We ran PBEsol ΔSCF on r²SCAN+rVV10 geometries on a surface Hf atom (bonded to 6 O, and to Cl of the adsorbate; 3.1 Å below the adsorbate-free surface's top heavy atom) beside intact adsorbed GeCl4 on HfO₂ (amorphous, 6.7 surface OH per nm²) (adsorbed at an areal density of 0.84/nm²) (remark: its lab check passed, but had no case like this; one small patch, and a learned potential made the glass; at best metastable, as a reacted form is lower; less sure for a transition metal in a compound) and found that its core-level Hf 4f7/2 binding-energy shift (relative to the substrate's own line) is 0.50 eV.